Simulation summary

P3-NaVS2 / r2SCAN meta-GGA / formation energy -1.31 eV per atom
As2Te3 (Cm, no. 8) / r²SCAN+rVV10 / density 5.82 g/cm³ / energy above competing phases 50 meV/atom / cohesive energy 2.67 eV/atom; vs expt.: As2Te3 (C2/m): cohesive energy = 2.64 eV per atom (heats of formation); As2Te3 (monoclinic, C2/m): density = 6.25 g/cm³
La2Os2I (P63/mmc, no. 194) / r²SCAN+rVV10 / formation energy -0.67 eV per atom
ReCo2Pd2 (P63/mmc), u: 7.3, double counting: fixed, kelvin: 600 / PBEsol+DMFT at 600 K with U = 7.3 eV and a fixed double counting / magnetic ions' share of the states at the poorer edge of the gap by DMFT, taken as 0 if there is no gap or a wide band sets it 0.0 %
layered perovskite K2La2Ti3O10 / r²SCAN+rVV10 / volume 13.0 Å³ per atom
Li2LaPd2 (I4/mmm, no. 139) / DFT (PBEsol) / density 6.40 g/cm³ / states at Fermi level 0.35 per eV per atom
Ba2HfTiO6 (Fm-3m, no. 225) / r2SCAN meta-GGA / formation energy -3.53 eV per atom
Li2Mn3V2Cl12 (C2/m, no. 12) / DFT (PBE) / volume 21.9 Å³ per atom
Sr2FeIrO6 (P4/mmm, no. 123) / r2SCAN meta-GGA / magnetic moment 0.63 μB per atom
ZrFe4Zn4Al4 (I4/mmm, no. 139), transition: Curie / PBE linear response / Curie-Weiss temperature by linear response 681 K / magnon bandwidth by linear response 447 meV
LiCeNi4As4 (Cmmm, no. 65) / r2SCAN meta-GGA / density 7.02 g/cm³ / energy above competing phases 67 meV/atom / cohesive energy 4.18 eV/atom / states at Fermi level 0.55 per eV per atom
BaMn2Sb2 (I4/mmm) / DFT (PBE) / density 6.02 g/cm³ / energy above competing phases 44 meV/atom / cohesive energy 3.42 eV/atom
Rb2Zr(BO3)2 (R-3m, no. 166) / r2SCAN meta-GGA / volume 13.9 Å³ per atom
Sr3In2P4 (Pnnm, no. 58), start: r²SCAN / GW (G0W0 from r²SCAN) / theoretical band gap 1.52 eV
RbKFe2S4 (P-4m2, no. 115) / r2SCAN meta-GGA / volume 23.2 Å³ per atom
YInO2 (P63mc, no. 186), spin-unpolarized / DFT (PBE) / formation energy -2.32 eV per atom